Calculated properties

[HSE06+D3] AlPSeS3 (P-4): formation energy from the elements = -0.60 eV/atom
[DFT-r2SCAN] Y12RuGe8Si3 (Amm2): formation energy from the elements = -0.90 eV/atom
[DFT-r2SCAN] Zr3AsN3 (P63/mcm): formation energy from the elements = -1.57 eV/atom
[r2SCAN+D4] TaTe2 (C2/m): formation energy from the elements = -0.43 eV/atom